DFT results

## diamond cubic Si in Fd-3m, Ga on Si's site next to interstitial Cr, net spin 4 μB at charge +1 and 5 μB at charge 0
DD-r2SCAN results
remark: such values missed their lab check
emission width at 0 K (electron capture at charge +1): 0.09 eV

## zinc-blende gallium(III) phosphide, hafnium replacing gallium, charge 0, spin 1/2, about D2 symmetry, nucleus: Ga with 4 P at 2.35 to 2.36 Å, 3.9 Å from the atom with the most spin, mean of 4 alike, the higher in isotropic coupling's size of 2 such
r2SCAN on HSE06 geometries results
remark: the isotropic part lacks core polarization; in a test radical the isotropic part was over 25% off the all-electron value
isotropic ⁶⁹Ga hyperfine coupling a: 72.3 MHz
axial ⁶⁹Ga hyperfine coupling b (A∥ = a + 2b): 1.29 MHz

## interstitial fluorine near the interface between amorphous Al2O3 and the underlying amorphous InGaZn4O7, on the a-Al2O3 side, 5.3 Å from interface 1, bonds to Al: 2 at charge +1, 1 at charge -1
HSE06 results
remark: one site in one model; its depth differs with its charge
net spin moment (charge state -1): 0.00 μB
length of the F atom's shortest bond, to Al (charge state -1): 1.685 Å
intrinsic atomic orbital (IAO) charge of the F atom (charge state -1): -0.56 e

## GaN (gallium(III) nitride) in P6_3mc, hexagonal, decohesion at a (10-10) layer of interstitial hydrogen atoms, wurtzite, 12.09 H atoms/nm² (2 per primitive surface cell), charge-neutral supercell, cleaved across an interlayer spacing of 1.84 Å, both faces terminated by Ga and N
r2SCAN results
remark: not checked against measurements; the guests shear the closed cell, which makes the changes in the works too low; the guests' form in the crystal is probably only metastable
relaxed work of separation (both faces together): -0.280 J/m²

## clean Al(111), O atom (bonded to C and Si, and to Al of the surface) of intact adsorbed Si(OEt)4, adsorbate coverage of 0.91 per nm²
RPBE ΔSCF on r2SCAN+rVV10 geometries results
remark: not checked against measurements
core-level O 1s binding-energy shift (relative to O bonded to C and Si in gaseous Si(OEt)4, after adding the adsorbate-free surface's work function): 0.00 eV

## zinc-blende cadmium telluride, indium replacing cadmium, each chemical potential set to the energy per atom of the pure element
rev-vdW-DF2 with HSE06 band edges results
remark: not checked against measurements
formation energy with Fermi level in mid gap: 0.18 eV
most stable charge with Fermi level in mid gap: 1 e

## a Ga dangling bond (backed by three N) near the interface of SiO2 on the polar faces of Al0.25Ga0.75N, 0.6 Å into the Al0.25Ga0.75N from interface 1, the metal face, (0001), of Al0.25Ga0.75N against SiO2, total charge 0, reaction: among the atoms of Ga-H + HF, a step that breaks Ga-H and F-H and forms Al-F and H-H
HSE06 results
remark: one path at one site in one model; an end point may not be fully relaxed; not checked against measurements
energy of the final state relative to the neutral passivated site alone and HF in the gas: -1.00 eV

## amorphous In-Ga-Zn oxide (In:Ga:Zn = 5:1:6), Zn atom (bonded to 5 O; 3.92 Å from the defect) at interstitial H (charge +1; as a hydroxyl; nearest metals Zn at 2.4 Å, Zn at 2.4 Å, In at 2.6 Å, Ga at 2.7 Å and In at 2.9 Å)
LAK on r2SCAN geometries results
remark: such values missed their lab check; a learned potential made the glass
quadrupole coupling C_Q of ⁶⁷Zn: -24.2 MHz

## periodic (110) heterostructure of alternating BaTiO3 and BaZrO3 perovskite layers, 1/1 cation-layer stacking, stress-free
r2SCAN+rVV10 results
remark: not checked against measurements
energy relative to 0.5 perovskite BaTiO3 + 0.5 perovskite BaZrO3: 1.2 meV per formula unit

## SiH3SiH2SiH2 on CH3-covered, Si-terminated NbSi2(10-12) (CH3 coverage 7.8 nm⁻²), periodic surface cell of 1.53 square nanometres
rev-vdW-DF2 results
remark: the surface itself rearranges; an adsorbed state may be short-lived; may include a further rebuilding of the surface
shortest bond from adsorbate Si to surface Nb: 2.57 Å
shortest bond from adsorbate Si to surface Si: 2.80 Å
shortest bond from adsorbate H to surface Nb: 1.97 Å
longest Si-H bond length within the adsorbate: 1.66 Å
longest Si-Si bond length within the adsorbate: 2.40 Å

## reaction Al(N(CH3)2)3* → Al(N(CH3)2)2* + N(CH3)2* on Al/Ni-terminated NiAl(110) precovered with 3.0 (Cp) per nm², periodic surface cell of 1.64 square nanometres
rev-vdW-DF2 results
remark: this method missed its lab check on clean surfaces' barriers; the layer rearranges into a higher form than its reference, and a lower one may exist; it binds differently on the clean surface
energy of the transition state less that on the clean surface, both relative to the gas: 2.20 eV

## wurtzite aluminum nitride in P6_3mc, hexagonal, complex formed by interstitial nitrogen and yttrium replacing aluminum, charge +1, spin 1, about C1 symmetry, nucleus: Al with 4 N at 1.84 to 1.88 Å, 2.75 Å from the atom with the most spin
DD-PBE0 on HSE06 geometries results
remark: the isotropic part lacks core polarization
isotropic ²⁷Al hyperfine coupling a: 29.2 MHz
axial ²⁷Al hyperfine coupling b (A∥ = a + 2b): 5.25 MHz

## (101)-oriented alpha-cristobalite SiO2 with 4.9 Q3 Si-OH surface sites per nm², band of the O-H stretch of OH bonded to Ge (one mode per cell) at the reacting site before the step Ge-O-H* + HfCl4 → Ge-O-HfCl3* + HCl (earlier: GeCl4 binds at O-H and loses Cl as HCl, then H2O replaces the grafted group's Cl with OH, releasing HCl (three times)), slab model with a cell area of 1.6 nm²
PBEsol results
remark: not checked against measurements; rough, from few k-points
infrared intensity (per cell, summed over both in-plane directions): 7.8 km/mol

## 6-layer stack of BN in Ab Ca Ab Bc Ab Bc stacking, site order: bottom to top, uppercase = anion
r2SCAN+rVV10 results
remark: not checked against measurements
share of the valence band maximum on layer 6 from the bottom: 0.00 %
conduction band minimum relative to the vacuum above (at M): -1.099 eV
share of the conduction band minimum on layer 1 from the bottom: 2 %
share of the conduction band minimum on layer 2 from the bottom: 11 %
share of the conduction band minimum on layer 3 from the bottom: 23 %
share of the conduction band minimum on layer 4 from the bottom: 47 %

## As on Si's site near the interface of SiO2 on Si0.75Ge0.25(001) strained to Si, site in the amorphous SiO2 film, 1.2 Å off interface 1, CN = 4 (O)
r2SCAN results
remark: one site in one model; includes a wider rearrangement of the stack; the same calculation in HSE06 missed its lab check
transition level above valence band of Si0.75Ge0.25 (+1/0): 0.06 eV

## vacancy-compensated Y-doped rocksalt ZnO (Y on 12.5% and vacancies on 6.25% of all cation sites), stress-free, Zn39Y6O48 SQS supercell, one configuration
LDA results
remark: the same calculation in r2SCAN+rVV10 missed its lab check
energy relative to the wurtzite phase: 84.7 meV per formula unit

## amorphous InGaZnO4 (cooled at 3 K/ps), Ga atom (neighbours O at 1.75, 1.77 and 1.78 Å; nearest metal Ga at 3.07 Å; 2.72 Å from the defect) at an O vacancy (charge +2; the missing O was bonded to 1 Ga and 2 Zn; nearest metals Zn at 2.2 Å, Ga at 2.7 Å, Zn at 2.8 Å, Zn at 3.0 Å and Ga at 3.5 Å)
r2SCAN results
remark: such values missed their lab check; a learned potential made the glass; includes a lasting rearrangement of the glass
quadrupole coupling C_Q of ⁷¹Ga: 62.0 MHz
field-gradient asymmetry η: 0.17

## the aqueous cleavage of the Si-N bond of Si(OH)2F-NHSiH3 (a cluster model of silicon nitride) by water (helped by NH3), 3 further explicit waters, etchant at 1 mol/L, associative path
PBE0-D3(BJ)/SMD//B3LYP-D4 results
remark: this method missed its lab check; the change with temperature is unreliable; ωB97M-V's Si-N barriers are far below those from measured etch rates
log10 of the Eyring rate per bond in s⁻¹ (80 °C, 1 mol/L of etchant): 5.4

## Al3 In1 P4 in P-43m, cubic, strontium replacing indium, ordered alloy
DD-RSH-CAM results
remark: this method missed its lab check
transition level above valence band (+2/0): 0.38 eV
transition level below conduction band (+2/0): 2.16 eV
transition level above valence band (0/-1): 0.76 eV
transition level below conduction band (0/-1): 1.78 eV

## 4H-silicon carbide in P6_3mc, hexagonal, tantalum in an interstitial position, 4H polytype, charge +2, spin 1/2, about Cs symmetry, nucleus: C with 3 Si at 1.84 to 1.93 Å and 1 Ta at 2.03 Å, 2.03 Å from the atom with the most spin
r2SCAN on HSE06 geometries results
remark: in a test radical the isotropic part was over 25% off the all-electron value
isotropic ¹³C hyperfine coupling a: -2.30 MHz
axial ¹³C hyperfine coupling b (A∥ = a + 2b): 9.69 MHz

## IrSi (iridium monosilicide) in Pnma, orthorhombic, phosphorus diffusing interstitially, P on the Si site with that atom kicked out in the ground state, along the fastest diffusion direction, [010], PH3 and H2 at 1 bar each, assuming a dilute solution and no compound formation
r2SCAN+rVV10 + harmonic transition-state theory on rescaled r2SCAN geometries and vibrations results
remark: not checked against measurements; the lowest interstitial has a host atom off its site, which may take a high barrier to reach; in the undisturbed crystal it would dissolve less, bind to vacancies more strongly and perhaps move faster; one saddle of the network is mostly a move of host atoms, with an assumed prefactor; one hop wasn't confirmed by a DFT saddle, so a barrier may be higher
log10 of the permeability in atoms/(m s) (100 °C): -19.3
log10 of the permeability in atoms/(m s) (400 °C): -0.6
log10 of the permeability in atoms/(m s) (800 °C): 8.1

## CH3CH(CH3)OH adsorbed on Ru(0001) precovered with 2.0 CH2CHCHCH2 per nm², 1.02 nm² cell
optB88-vdW//rev-vdW-DF2 results
remark: the same calculation in rev-vdW-DF2 missed its lab check on clean surfaces
adsorption energy (negative if bound): -0.84 eV
change in adsorption energy from the clean surface (positive if weaker): 0.13 eV

## bare MgO(100), ordered monolayer of the thiol C6H6S (R-SH → RS* + H*, R = phenyl, H* on a surface anion)
BEEF-vdW on rev-vdW-DF2 geometries results
remark: not checked against measurements; a small difference, which magnifies errors; at one density or more, protons moved, so the layer isn't quite the equation's product
reaction energy per added molecule (on going from 3.25 to 3.79 per nm², negative if favourable): -0.8 eV
reaction energy per added molecule (on going from 3.79 to 4.55 per nm², negative if favourable): -0.1 eV

## bare (0001) β-Si3N4, F atom (bonded to Si of the surface; F-surface Si 1.61 Å) of reacted CF4 (split into CF2 (on N) and 2 × F (on Si)), adsorbate coverage of 0.67 per nm²
r2SCAN+rVV10 results
remark: the surface is metastable, as it has a lower form; other products may be lower
height above the adsorbate-free surface's top heavy atom: -0.5 Å

## cubic scandium(III) oxide, palladium replacing scandium, 8a site, CN = 6 (O), d_avg = 2.12 Å
HSE06 results
distance from the Pd atom to its nearest neighbour, O (charge -2): 2.29 Å
displacement of the Pd atom from the lattice site (charge -2): 0.00 Å
distance from the Pd atom to its nearest neighbour, O (charge -3): 2.10 Å
displacement of the Pd atom from the lattice site (charge -3): 1.09 Å

## V_As + S near the Al2O3/In0.5Ga0.5As(001) interface with cation termination, 2.0 Å into In0.5Ga0.5As from interface 1 (cation-terminated top (001) face of In0.5Ga0.5As, in contact with Al2O3)
r2SCAN results
remark: one site in one model; includes a wider rearrangement of the stack; not checked against measurements
passivation reaction energy (negative if exothermic) exchanging atoms with orthorhombic S8 (Fermi level at mid-gap of In0.5Ga0.5As): -2.35 eV
passivation reaction energy (negative if exothermic) from H2S, releasing H2 (Fermi level at mid-gap of In0.5Ga0.5As): -2.07 eV

## reaction Co(Me-amd)2* → Co(CH3NC(CH3)NCH2)(Me-amd)* + H* on Co/Si-terminated CoSi(100) precovered with 14.1 Si per nm², 1.56 nm² cell, Me-amd: N,N'-dimethylacetamidinate
RPBE//rev-vdW-DF2 results
remark: the surface itself rearranges; the clean surface was searched harder than the layer; it binds differently on the clean surface
energy of the transition state less that on the clean surface, both relative to the gas: 0.87 eV

## pre-reactive complex for the protonolysis reaction Mo(OH)Cl4 + H2O → Mo(OH)2Cl3 + HCl in the gas phase, doublet state
PW6B95-D3(BJ)//ωB97X-D3(BJ) results
remark: not checked against measurements
enthalpy at 298 K relative to the separated reactants: -53.8 kJ/mol

## Ni3Al (trinickel aluminide) in Pm-3m, cubic, helium in an interstitial position, He(g) → He at the minimum-energy site, 6 Ni in its coordination shell
RPBE on rescaled r2SCAN geometries results
remark: not checked against measurements; run without spin, though r2SCAN would give the crystal moments
solution energy (without zero-point energy): 4.32 eV
solution energy (with zero-point energy from r2SCAN): 4.38 eV

## rutile germanium oxide, vanadium replacing germanium, charge 0, spin 1/2, about D2h symmetry, nucleus: O with 2 Ge at 1.87 to 1.90 Å and 1 V at 1.91 Å, 1.91 Å from the atom with the most spin, mean of 4 alike
PBEsol on HSE06 geometries results
isotropic ¹⁷O hyperfine coupling a: 5.71 MHz
axial ¹⁷O hyperfine coupling b (A∥ = a + 2b): 2.60 MHz
quadrupole coupling eQVzz/h of ¹⁷O: 4.60 MHz
net spin on the atom (in its Voronoi cell): 0.002 electrons

## HfO2 (amorphous, 6.7 surface F per nm²), Cl atom (bonded to Ti, and to Hf of the surface) of intact adsorbed TiCl4, adsorbate coverage of 0.84 per nm²
r2SCAN on r2SCAN+rVV10 geometries results
remark: one small patch, and a learned potential made the glass; the surface is metastable, as it has a lower form; a bond of the surface opens
Bader charge of Cl (ground state): -0.60 e
Bader charge of Cl (with the core hole, counting its charge): 0.04 e
adsorbate's gain of Bader electrons with the core hole (which overstates the charge transfer): 0.17

## near-interface V_Ga for SiO2 on polar-face GaN, 3.3 Å into GaN from interface 1, Ga-face (0001) GaN against SiO2, site bonded to 4 N, E_F at the GaN VBM, μ_Ga from α-Ga
r2SCAN results
remark: one site in one model; not converged with the cell's size; not checked against measurements
formation energy (charge -2): 8.90 eV
formation energy (charge -3): 10.58 eV